DFT results

Pd2AlS3 (Cm) by PET-MAD-S 1.6 (machine-learned potential) => Debye characteristic temperature from elastic data 307.4 K
BeSrSbH (P3m1), As replacing Sb (AsSb), on 1 of 9 sublattice sites by PET-OMat-S+D3(BJ) (machine-learned potential) => ΔE_sub -0.36 eV
SnCuSb2 (110) (I-42d), 10.9-Å-thick slab by HSE06 hybrid DFT => calculated E_g 0.00 eV
Bi3Pt2Te (P-3), Pd replacing Pt (PdPt) (next to 6 Bi), on 1 of 12 sublattice sites by DFT (PBEsol) (remark: doubtful) => near-Fermi-level density of states (DOS, window half-width ≈ 0.4 eV) 0.461 states/eV per atom
Li2CdSiS4 (I-4) by PET-OMAD-S+D3(BJ) (machine-learned potential) => lowest zone-center optical phonon frequency (negative if imaginary) 81.30 cm⁻¹
ordered PtS0.5SeTe0.5 (P2_1) by r2SCAN+rVV10 => mean interlayer d-spacing 4.271 angstrom
Cu5Co2 (I4/mmm) by DFT (PBEsol) => near-Fermi-level density of states (DOS, window half-width ≈ 0.2 eV) 0.608 states/eV per atom, spin polarisation near the Fermi level -46.28 %, modulus of rigidity (Hill average) 73.54 GPa, isotropic Young's modulus in the Voigt–Reuss–Hill (VRH) scheme 194.4 GPa, elastic constant C11 308.9 GPa, elastic constant C12 79.04 GPa
CoNbSi (P4/nmm) by r2SCAN meta-GGA => near-Fermi-level density of states (DOS, window half-width ≈ 0.2 eV) 0.453 states/eV per atom
In5Sn2Bi4 (P2/m), (100) surface, 8.3 Å film by DFT-LDA => near-Fermi-level density of states (DOS, window half-width ≈ 0.2 eV) 0.495 states/eV per atom
ordered V2Hf0.5Ti0.5O5 (Amm2), S replacing O (S_O) (next to 1 Hf and 2 V), on 1 of 30 sublattice sites by r2SCAN meta-GGA => M_tot per cell 24 Bohr magnetons, maximum spin magnetic moment on a single atom 1.632 Bohr magnetons
ordered WTe0.75S1.25 (Cm) by DFT-LDA (remark: doubtful: it includes the strain energy of another functional's geometry) => formation energy -0.64 eV per atom
L21 AlRh2Mn (110), 8.4-Å-thick slab by MVS => near-Fermi-level density of states (DOS, window half-width ≈ 0.2 eV) 0.511 states/eV per atom, spin polarisation near the Fermi level 20.45 %, maximum spin magnetic moment on a single atom 4.209 Bohr magnetons
VTiSi4 (001) (C2/m), 14.2-Å-thick slab by SevenNet-l3i5 (machine-learned potential) => surface energy σ 1.71 J/m^2
Hf3B2Bi (P6_3/mmc), neutral Bi vacancy (VBi), relative to the pure elements, supercell of 36 atoms by r2SCAN+SOC (remark: doubtful: it includes the strain energy of another functional's geometry) => ΔE_f 1.80 eV
ZnAu3Y4 (Pmm2), neutral Au vacancy (VAu) (site 2 of 3), relative to the pure elements, supercell of 32 atoms by SOGGA (remark: doubtful: it includes the strain energy of another functional's geometry) => ΔE_f 2.28 eV
SnAuNiSb (11-20) (P3m1), 4.1-Å-thick slab by HISS+SOC => near-Fermi-level density of states (DOS, window half-width ≈ 0.2 eV) 0.368 states/eV per atom
Sc2SiTe (10-10) (R-3m), 4.5-Å-thick slab by r2SCAN meta-GGA => ⟨d_NN⟩ 2.702 angstrom, distance between the top and bottom atomic planes of the slab 3.356 angstrom, closest atom–atom distance 2.353 angstrom
Mo2VTi2, film with its surfaces parallel to the (0001) planes, ~14 Å thick, indexed on the ordered crystal's axes, outermost Ti replaced by Nb by DFT (PBEsol) => ⟨d_NN⟩ 2.596 angstrom, thickness between the outermost atoms 12.25 angstrom, d_NN between a substituted site and the rest of the film 2.547 angstrom
Cu2Au3 (I4/mmm) by DFT (PBEsol) => lowest zone-center optical phonon frequency (negative if imaginary) 61.20 cm⁻¹
VZr3O (Cmcm) by r2SCAN meta-GGA => formation energy -1.17 eV per atom
MgTaRuIr (F-43m), (110) surface, 15.4 Å film by PET-OMAD-S (machine-learned potential) => surface energy σ 2.34 J/m^2
Al3Co2Ru (110) (P4/mmm), 4.1-Å-thick slab by r2SCAN meta-GGA (remark: doubtful: the cells may be in different spin or electronic states, so their differences needn't come from the stated change) => near-Fermi-level density of states (DOS, window half-width ≈ 0.2 eV) 0.574 states/eV per atom
NbHf4C2N3 (010) (Cm), 6.8-Å-thick slab by r2SCAN meta-GGA => ⟨d_NN⟩ 2.193 angstrom, distance between the top and bottom atomic planes of the slab 4.760 angstrom, closest atom–atom distance 2.055 angstrom
Zr4NiCu (P4/mcc), neutral Cu-on-Zr antisite, 24-atom cell, from the pure elements by MACE-MPA-0 (machine-learned potential) => ΔE_f 0.71 eV
CoCr5 (100) (Cmmm), 5.9-Å-thick slab by MACE-MPA-0 (machine-learned potential) => surface energy σ 2.67 J/m^2
Al3AgAu4Ca2 (P-4m2), neutral Au vacancy (VAu) (site 1 of 3), supercell of 30 atoms by BEEF-vdW => near-Fermi-level density of states (DOS, window half-width ≈ 0.4 eV) 0.430 states/eV per atom
UO2F2 (R-3m) by HLE17 => calculated largest E_g near the Fermi energy 1.868 eV, calculated energy gap between occupied and unoccupied states 1.868 eV
BiGdS3 (Cm) by DFT (PBEsol) => formation energy -1.13 eV per atom
BiCuSF2 (100) (Cmcm), 5.8-Å-thick slab by HSEsol (remark: doubtful: it includes the strain energy of another functional's geometry) => surface energy σ 0.44 J/m^2
GaAl4NP4 (Imm2) by GFN1-xTB (tight binding) => longitudinal wave velocity of the polycrystalline aggregate 6.785 km s⁻¹, transverse elastic wave velocity in the polycrystal 3.789 km s⁻¹, Debye characteristic temperature from elastic data 464.8 K
SnSb4Te7 (P-3m1), Pb replacing Sb (PbSb) (site 1 of 2), on 1 of 12 sublattice sites by vdW-DF-cx => calculated energy gap between occupied and unoccupied states 0.000 eV
MoVPtSe6 (Cm), isolated sheet, 2-layer-thick film by rVV10 => vacuum work function 5.55 eV